Simulation summary

compound	space group	theory	real permittivity ε′ at 633 nm	Im(ε) at 633 nm
CuInGa	P42/mmc	r2SCAN	-19	31
Sr-Zn-In compound Sr6ZnIn5	Cmmm, orthorhombic	r2SCAN	-6.9	11
YHfAl4	F-43m	r2SCAN	9.0	37
Y-Sc-Pt compound YSc2Pt	Immm, orthorhombic	r2SCAN	-4.0	16
Na-Cd-Bi compound NaCdBi	P63mc, hexagonal	r2SCAN+rVV10	17	20
WAlB	Cmcm	r2SCAN	13	9.5
body-centered cubic Rb	-	r2SCAN	-2.5	0.45
Pd-Cu-Au compound Pd5CuAu6	Immm, orthorhombic	r2SCAN	-7.1	16
Hf-Ni-Cu compound HfNi2Cu	Pmmn, orthorhombic	r2SCAN	1.6	23
Ca-Au-Zn-Al compound Ca2Au4ZnAl3	P-4m2, tetragonal	r2SCAN	-15	14
strontium palladium arsenide SrPd9As2	I41/amd, tetragonal	r2SCAN	-6.2	22
cerium rhodium boride CeRh3B2	P6/mmm, hexagonal	r2SCAN	-1.1	20
Sc-W-Mo compound ScWMo	Imma, orthorhombic	r2SCAN	0.67	36
Sr-Ga-Al compound SrGaAl	P-6m2, hexagonal	r2SCAN	-3.9	11
yttrium nickel silicide YNi5Si2	Immm, orthorhombic	r2SCAN	-7.7	18
tantalum molybdenum boride Ta3Mo3B4	Amm2, orthorhombic	r2SCAN	4.4	23
CaAl4	I4/mmm	r2SCAN	6.2	35
Ta-Ir-Al compound TaIrAl2	P4/mmm, tetragonal	r2SCAN	1.7	25
tungsten aluminum germanide WAlGe	I4mm, tetragonal	r2SCAN	8.6	11
Cr-Mn-Co compound CrMn4Co3	P4/mmm, tetragonal	r2SCAN	7.9	21
Sr-Au-Al compound SrAuAl	P63/mmc, hexagonal	r2SCAN	-12	7.8
Ba3In3Ga8	Immm	r2SCAN	-6.4	23
Sc-Cu-Zn compound Sc3CuZn2	P4/mmm, tetragonal	r2SCAN	1.4	14
silver selenide AgSe2	Pa-3, cubic	r2SCAN	3.1	2.2